Calculated properties

Co4Ag3Al7 (P3m1, no. 156)
functional: DFT (PBE)
atomic volume: 14.5 Å^3/atom

GeSi5N8 (I-4), +0.75% uniaxial strain along [110]
functional: GFN1-xTB (tight binding)
atomic volume: 10.7 Å^3/atom

Si2GeSn (P3m1, no. 156)
functional: PET-OMAD-S (machine-learned potential)
atomic volume: 24.0 Å^3/atom

2H-AlP, at a pressure of 4 GPa
functional: rSCAN
atomic volume: 19.6 Å^3/atom

InGaSiO4 (C2/m, no. 12)
functional: r2SCAN meta-GGA
atomic volume: 14.5 Å^3/atom

Ga3As2Sb (P3m1)
functional: r2SCAN meta-GGA
atomic volume: 24.8 Å^3/atom

LuInO3 (R-3c)
functional: r2SCAN meta-GGA
atomic volume: 13.8 Å^3/atom

YAl2 (Fd-3m, no. 227)
functional: DFT (PBEsol)
atomic volume: 19.8 Å^3/atom

BaCaZr2O6 (P4/mmm, no. 123), at a pressure of 2.5 GPa
functional: DFT (PBEsol)
atomic volume: 14.0 Å^3/atom

ZrWSi2 (Pmmm, no. 47), at a pressure of 6 GPa
functional: r2SCAN meta-GGA
atomic volume: 15.5 Å^3/atom

Sn3Si3C4Ge2 (Cm, no. 8), (001) in-plane biaxial strain of +3%
functional: PET-OMAD-S (machine-learned potential)
atomic volume: 16.7 Å^3/atom

Cu2CoAl (P3m1, no. 156)
functional: PET-OMat-S (machine-learned potential)
atomic volume: 12.3 Å^3/atom

SrIn2TiO6 (R32)
functional: AM05
atomic volume: 13.3 Å^3/atom

Ag3Cu2NiSn2 (Pmm2, no. 25)
functional: DFT-LDA
atomic volume: 15.5 Å^3/atom

IrPt3Al4 (Pm)
functional: DFT (PBEsol)
atomic volume: 15.0 Å^3/atom

TiSi2O6 (C2, no. 5), (100) in-plane biaxial strain of -0.5%
functional: rigid-ion Morse (force field)
atomic volume: 14.2 Å^3/atom